First-principles data

underdense amorphous InGaZnO4 of density 5.24 g/cm³, O atom (neighbours In at 2.10 Å (which has 4 O), In at 2.12 Å (5 O), In at 2.16 Å (5 O); 2.36 Å from the defect) at interstitial H (charge 0; as H on metal; nearest metals In at 2.3 Å, Ga at 3.1 Å, In at 3.1 Å, Zn at 3.2 Å and In at 3.2 Å) / HSE06 on r2SCAN geometries (remark: a learned potential made the glass; this form is never the stable one in HSE06) / one-third of the trace of the ¹⁷O hyperfine tensor: -23.2 MHz / ¹⁷O HFC tensor principal value of least magnitude: -13.2 MHz / ¹⁷O hyperfine tensor eigenvalue of second-largest magnitude: -13.4 MHz / principal ¹⁷O HFCC (largest in magnitude): -42.9 MHz